Computed values

Mg4B15Ge (P1), close pair
functional: HSE
remark: doubtful: it includes the strain energy of another functional's geometry
energy of the pair relative to the two isolated defects: -1.122 eV

Ga$_5$Ta$_4$Hf$_6$Ge (C2), dopant pair: middle
functional: HSE
remark: doubtful: it includes the strain energy of another functional's geometry
energy of the pair relative to the two isolated defects: 0.042 eV

Au$_4$Ca$_4$ZrBa$_7$ (Cm), dopant pair: middle
functional: PET-OMat-S (machine-learned potential)
energy of the pair relative to the two isolated defects: 0.004 eV

Y7AuO12 (P1), middle pair
functional: r²SCAN+D3(BJ)
remark: doubtful: it includes the strain energy of another functional's geometry
energy of the pair relative to the two isolated defects: -1.435 eV

ZrMo3S7Cl (P1), far pair
functional: r²SCAN
remark: doubtful: it includes the strain energy of another functional's geometry
energy of the pair relative to the two isolated defects: 1.704 eV

Zn$_8$CS$_7$ (P6$_3$mc), distant dopant pair
functional: CHGNet 0.3.0 (machine-learned potential)
energy of the pair relative to the two isolated defects: 0.078 eV

CdIn5Al2Sb8 (P-4), middle pair
functional: HSE
remark: doubtful: it includes the strain energy of another functional's geometry
energy of the pair relative to the two isolated defects: 0.070 eV

Pb$_{19}$Sn$_2$S$_{15}$Se$_6$ (P1), two solute atoms near each other
functional: BEEF-vdW
remark: doubtful: it includes the strain energy of another functional's geometry
energy of the pair relative to the two isolated defects: -0.057 eV

Ga4B4P5TeSb2 (P1), middle pair
functional: GGA-PBEsol
remark: doubtful: the reference from which the result counts may be unsound
energy of the pair relative to the two isolated defects: 0.278 eV

PtAl$_7$Fe$_8$ (I4/mmm), two solute atoms near each other
functional: r²SCAN
remark: doubtful: it includes the strain energy of another functional's geometry
energy of the pair relative to the two isolated defects: -4.890 eV

Zr7TaAu2C4As2 (P3m1), middle pair
functional: r²SCAN
remark: doubtful: the cell, or its vacuum, may be too small for this result
energy of the pair relative to the two isolated defects: 0.040 eV

Zn$_{13}$Al$_2$Cd$_9$O$_{24}$ (P31m), dopant pair: middle
functional: DFT-LDA
remark: doubtful: it includes the strain energy of another functional's geometry
energy of the pair relative to the two isolated defects: 1.025 eV

Ba10Sr5O13Br2 (P1), far pair
functional: PET-OMat-S (machine-learned potential)
energy of the pair relative to the two isolated defects: 1.085 eV

PbAl$_7$Ir$_4$Ta$_4$ (Fmm2), two solute atoms near each other
functional: MS-B86bl
remark: doubtful: it includes the strain energy of another functional's geometry
energy of the pair relative to the two isolated defects: -0.193 eV

Zn25Cd2 (Cm), far pair
functional: HSEsol
remark: doubtful: it includes the strain energy of another functional's geometry
energy of the pair relative to the two isolated defects: 0.088 eV

CdZn$_5$Mg$_2$Se$_8$ (I$\bar{4}$m2), distant dopant pair
functional: PET-OMAD-S (machine-learned potential)
energy of the pair relative to the two isolated defects: -0.028 eV

Ga$_6$Pd$_5$NiHf$_6$ (P3), distant dopant pair
functional: PET-OMat-S (machine-learned potential)
energy of the pair relative to the two isolated defects: -0.030 eV

Sc7BiTe2Se2 (P1), middle pair
functional: DFT-LDA
remark: doubtful: it includes the strain energy of another functional's geometry
energy of the pair relative to the two isolated defects: -1.686 eV

Au$_5$Ba$_2$Rb$_{13}$Br$_{10}$ (P1), two solute atoms near each other
functional: r²SCAN+D3(BJ)
remark: doubtful: it includes the strain energy of another functional's geometry
energy of the pair relative to the two isolated defects: 0.527 eV

Zn$_3$La$_3$Mg$_6$AsP$_8$ (P$\bar{6}$2m), dopant pair: middle
functional: mBEEF
remark: doubtful: it includes the strain energy of another functional's geometry
energy of the pair relative to the two isolated defects: 0.012 eV

Pb$_4$Mg$_2$Se$_5$I (P2/m), two solute atoms near each other
functional: TM
remark: doubtful: it includes the strain energy of another functional's geometry
energy of the pair relative to the two isolated defects: -0.173 eV

PbY$_7$N$_8$ (P4/mmm), distant dopant pair
functional: MS0
remark: doubtful: it includes the strain energy of another functional's geometry
energy of the pair relative to the two isolated defects: -0.321 eV

PtNi$_8$Si$_3$ (P1), two solute atoms near each other
functional: r²SCAN
remark: doubtful: the cells may differ in a second way, such as a distortion that only some of them made, so their differences needn't come from the stated change
energy of the pair relative to the two isolated defects: -0.160 eV

ZnHg$_7$AsTe$_7$ (P1), two solute atoms near each other
functional: HSE
remark: doubtful: it includes the strain energy of another functional's geometry
energy of the pair relative to the two isolated defects: -0.016 eV